{"compound": "Al4AsSb3", "space_group": "Amm2", "method": "r²SCAN", "hole mass (harmonic mean over directions) [m_e]": 0.216}
{"compound": "orthorhombic In3ScAl2Sb6", "space_group": "Pmm2, #25", "method": "GGA-PBEsol", "hole mass (harmonic mean over directions) [m_e]": 0.133}
{"compound": "orthorhombic Ti2SnGeO8", "space_group": "Cmmm, #65", "method": "r²SCAN", "hole mass (harmonic mean over directions) [m_e]": 1.665, "shear modulus (Hill average) [GPa]": 119.8, "Young's modulus (Hill average) [GPa]": 306.0, "Poisson's ratio (Hill average)": 0.277, "longitudinal speed of sound in a polycrystal [km/s]": 8.463}
{"compound": "LuSc3C2Cl4", "space_group": "Pm", "method": "r²SCAN+D3(BJ)", "remark": "doubtful", "hole mass (harmonic mean over directions) [m_e]": 0.986}